compound & symmetry & system & theory & remark & result \\
\hline
ZrRuRhGa & F-43m, cubic & Ti substituting for Zr (Ti$_\text{Zr}$), 1 out of 8 & r²SCAN+D3(BJ) & - & DOS within ~0.4 eV of E$_{F}$ 0.146 states/eV per atom \\
InAlSe$_{3}$ & - & neutral missing Se atom (v$_\text{Se}$) (next to 1 Al) in a sheet, cell size N$_{atoms}$ = 45 & r²SCAN+rVV10 & doubtful & CBM depth below vacuum 4.6 eV \\
Ru$_{5}$PdGa$_{5}$Pb & C2, monoclinic & close dopant pair & PBEsol & - & DOS within ~0.4 eV of E$_{F}$ 0.519 states/eV per atom; pairwise interaction energy ΔE$_{int}$ (positive = repulsive) -0.061 eV \\
Fe$_{3}$CoPtNi$_{3}$ & Fmmm, orthorhombic & neutral missing Pt atom (v$_\text{Pt}$), relative to the pure elements, supercell of 32 atoms & HSE06 & doubtful: it includes the strain energy of another functional's geometry & formation energy 2.6 eV \\
GaAlAsSb & P-4m2, tetragonal & neutral antisite As on the Ga sublattice (As$_\text{Ga}$), cell size N$_{atoms}$ = 32 & r2SCAN & - & mean outward relaxation of the nearest neighbours around the defect 0.124 Å; largest displacement magnitude among host-lattice atoms 0.153 Å \\
Sr$_{2}$CaO$_{3}$ & P-3m1, trigonal & - & SevenNet-l3i5+D3(BJ) (machine-learned potential) & - & atomic volume 16 Å3/atom \\
Pb$_{3}$SnS$_{3}$Se & R3m, rhombohedral & - & PBEsol & - & minimum optical phonon frequency ω$_{min}$ at the Γ point (imaginary modes negative) 35.62 cm^-1 \\
BiInO3 & Pnma & (001) surface, 11.2 Å film & HSE06 & - & CBM depth below vacuum 2.3 eV \\
BeHg$_{3}$Te$_{4}$ & Amm2, orthorhombic & - & LDA & - & E$_{f}$ -0.1 eV/atom \\
La$_{3}$Mn$_{4}$Sn$_{4}$ & Immm, orthorhombic & - & PET-OMat-S (machine-learned potential) & not the ground state & G$_{Hill}$ 32.33 GPa; Hill-averaged Young's modulus 81.47 GPa; Poisson's ratio ν$_{H}$ in the Hill approximation 0.260; longitudinal wave velocity of the polycrystalline aggregate 3.807 km s⁻¹; aggregate shear-wave velocity V$_{S}$ 2.167 km s⁻¹; θ$_{D}$ from the mean sound velocity 247.4 K \\
LaZn$_{2}$In & Pmma, orthorhombic & Cd substituting for In (Cd$_\text{In}$), 1 out of 8 & PBEsol & - & DOS within ~0.4 eV of E$_{F}$ 0.456 states/eV per atom \\
Hf$_{7}$TiMo$_{6}$ & Pm, monoclinic & - & PBEsol & - & DOS within ~0.4 eV of E$_{F}$ 1.249 states/eV per atom; energy relative to the composition-weighted average of Ti$_{4}$Mo$_{3}$ and Hf$_{4}$Mo$_{3}$ in their R-3m forms 7.835 meV atom⁻¹ \\
In2AlP2As & P3m1 & neutral Al-on-In antisite (site 3 of 4), 48-atom cell, from the pure elements & HSE06 & doubtful: it includes the strain energy of another functional's geometry & formation energy -0.7 eV \\
Mn$_{4}$NiAuN$_{2}$ & P-6m2, hexagonal & - & PBEsol+DMFT & - & largest persistent d-electron local moment in the paramagnet 3.386 Bohr magnetons; largest unscreened (instantaneous) d-shell local moment 3.613 Bohr magnetons \\
SrMgAu(001) surface & Pnma, orthorhombic & 13.4 Å thin film & LDA & - & workfunction 1.8 eV \\
Ru6Pt & R-3m & (0001) surface, 15.4 Å film & HSE06 & - & DOS within ~0.2 eV of E$_{F}$ 0.836 states/eV per atom \\
HP-clinoenstatite magnesium metasilicate & - & Nb substituting for Si (Nb$_\text{Si}$), 1 out of 8 & HSE06 & - & ΔE$_{sub}$ 2.4 eV \\
Sn$_{2}$SSe$_{3}$ & P2/m, monoclinic & isolated sheet, number of layers: 1 & HSE06 & doubtful & CBM depth below vacuum 5.1 eV \\
ZrNi$_{5}$Al$_{4}$ & P4/mmm, tetragonal & neutral missing Zr atom (v$_\text{Zr}$), cell size N$_{atoms}$ = 40 & HSE06 & - & DOS within ~0.4 eV of E$_{F}$ 0.363 states/eV per atom \\
In$_{2}$Al$_{2}$GaP$_{3}$S$_{3}$ & Pmm2, orthorhombic & - & PBEsol & - & electron band mass 0.22 m₀ \\
NaCl-type cadmium selenide & - & - & HSE06 & - & DOS within ~0.4 eV of E$_{F}$ 0.135 states/eV per atom \\
Cd$_{2}$HgO$_{3}$ & R-3m, rhombohedral & - & vdW-DF2 & - & DOS within ~0.2 eV of E$_{F}$ 0.274 states/eV per atom \\
Ce$_{5}$Fe$_{2}$B$_{6}$ & R-3m, rhombohedral & - & r2SCAN & doubtful: this method may have relaxed the cell to another structure than the given one & lattice constant c 20.91 Å \\
Co$_{2}$NiAg & P4/mmm, tetragonal & - & PBEsol & - & DOS within ~0.4 eV of E$_{F}$ 1.320 states/eV per atom; spin polarisation in the vicinity of the Fermi level -76.71 %; maximum local spin moment 1.756 Bohr magnetons \\
Ga6N3P2As & Pm & neutral Ga vacancy (site 4 of 6), 24-atom cell & PBEsol & - & DOS within ~0.4 eV of E$_{F}$ 0.173 states/eV per atom \\
Cu$_{3}$AsS$_{4}$ & I-42m, tetragonal & Cd substituting for As (Cd$_\text{As}$), 1 out of 4 & PET-OMat-S (machine-learned potential) & - & ΔE$_{sub}$ -0.2 eV \\
Ni$_{2}$SnSb & P-6m2, hexagonal & neutral missing Ni atom (v$_\text{Ni}$), relative to the pure elements, supercell of 32 atoms & PBEsol & - & formation energy 1.0 eV \\
CaLaAsSe & R3m, rhombohedral & neutral missing Ca atom (v$_\text{Ca}$), relative to the pure elements, supercell of 28 atoms & r2SCAN & - & formation energy 5.8 eV \\
NbSc$_2$NaN$_4$ & Fmm2 & - & HSE06 & - & electron band mass 1.55 m₀ \\
Co$_{3}$PdNi$_{2}$(101) surface & P4/mmm, tetragonal & 9.8 Å thin film & HSE06 & - & net spin moment 1.3 Bohr magnetons per atom \\
Nb$_{4}$C$_{2}$SiGe & P-6m2, hexagonal & N substituting for C (N$_\text{C}$), 1 out of 8 & HSE06 & - & DOS within ~0.4 eV of E$_{F}$ 0.300 states/eV per atom \\
GaGeSe & R-3m, rhombohedral & - & r²SCAN+D3(BJ) & - & a-axis length 3.864 Å; lattice constant c 33.49 Å \\